First-principles data

[ωB97X-V] intermediate species in the vapor-phase ligand exchange of MoOF4 with AlH(CH3)2 producing MoH(O)F3 and Al(CH3)2F, singlet, both breaking and forming bonds present: length of the extra molybdenum-aluminum bond connecting the two reaction partners = 3.08 Å, Mayer bond index of the additional Mo–Al bond joining the two reactants = 0.13, Hirshfeld charge of the first reactant fragment = -0.10 e
[ωB97X-V] intermediate species in the vapor-phase ligand exchange of MoOCl4 with AlH(CH3)2 producing MoH(O)Cl3 and Al(CH3)2Cl, singlet, both breaking and forming bonds present: length of the extra molybdenum-aluminum bond connecting the two reaction partners = 3.30 Å, Mayer bond index of the additional Mo–Al bond joining the two reactants = 0.14, Hirshfeld charge of the first reactant fragment = -0.13 e